Computed values

According to r2SCAN, the (012) surface of CsGaSCl2 (Pnma) (remark: perhaps lowered by a distortion) has a surface energy of 0.17 J/m2.